Calculated properties

formula, symmetry, method, result
Ag2GaAlO4, P-3m1, DFT-r2SCAN, density 6.79 g/cm³; energy above competing phases 9 meV/atom; cohesive energy 4.72 eV/atom
Mg3SeS2, Cc, r2SCAN+rVV10, shear modulus 19 GPa; Young's modulus 52 GPa
(21-30) K6MgO4 surface, P63mc, r2SCAN+rVV10, surface energy 0.5 J/m2
Cu2ZnSnTe3S, Cm, r2SCAN+rVV10, volume 26 Å³/atom